Computed values

ZrTiSn in I4/mmm | DFT (PBEsol) | lowest optical-branch frequency at the BZ center (negative for an imaginary mode) 87.18 cm⁻¹
LaFe₂Si in #166 | DFT (PBEsol) | lowest optical-branch frequency at the BZ center (negative for an imaginary mode) 81.82 cm⁻¹
Pd₃Zn₂Al₂ in #166 | MACE-MPA-0 (machine-learned potential) | lowest optical-branch frequency at the BZ center (negative for an imaginary mode) 67.26 cm⁻¹
YPtGa₄ in #63 | DFT (PBEsol) | lowest optical-branch frequency at the BZ center (negative for an imaginary mode) 51.62 cm⁻¹
ZrAgAl in #63 | PET-OMAD-S (machine-learned potential) | lowest optical-branch frequency at the BZ center (negative for an imaginary mode) 80.01 cm⁻¹
Ca₂PtAu in #11 | DFT (PBEsol) | lowest optical-branch frequency at the BZ center (negative for an imaginary mode) 48.15 cm⁻¹
Ni₃CuAl₃ in #160 | PET-OMat-S (machine-learned potential) | lowest optical-branch frequency at the BZ center (negative for an imaginary mode) 62.33 cm⁻¹
Sc₄Pd₂AuGa in #166 | DFT (PBEsol) | lowest optical-branch frequency at the BZ center (negative for an imaginary mode) 36.60 cm⁻¹